Compound & Space group & System & Functional & Remark & Result \\
\hline
NbAl3 & I4/mmm & Ru migration by the vacancy mechanism, starting from Ru on Al's site and a vacancy of Al, whose lowest pair has Ru moved to Nb's site & r2SCAN & - & q_Bader(Ru) at the transition state -1.64 e; Ru magnetic moment at the saddle point 0 μ_B; relaxation volume at the saddle point -4.8 Å3; closest Ru-Al contact in the saddle-point configuration 2.57 Å; closest Ru-Nb contact in the saddle-point configuration 2.65 Å \\
clean Ru(0001) surface & - & surface Ru atom (bonded to 9 Ru, and to Hf of the adsorbate; level with the adsorbate-free surface's top heavy atom) beside intact adsorbed HfCp2Cl2, θ = 0.99 nm⁻² & r²SCAN on r²SCAN+rVV10 geometries & partly dissociated, with a bond stretched by over 18% & ground-state q_Bader(Ru) -0.36 e \\
fluorine-passivated Si(100)-2×1 surface with a single F on every dimer atom & - & Ru atom (in O2Ru; bonded to 2 O, and to 2 Si of the surface) of reacted RuO4 (split into O2Ru (on Si) and 2 × O (on Si)), θ = 0.85 nm⁻² & r²SCAN on r²SCAN+rVV10 geometries & other products may be lower; less sure, as electrons probably drifted into a level that the hole pulls down & Bader charge on core-ionised Ru, counting the hole's positive charge 0.18 e; screening electrons gained by the adsorbate with the core hole (Bader count, which overstates charge transfer) 0.97 \\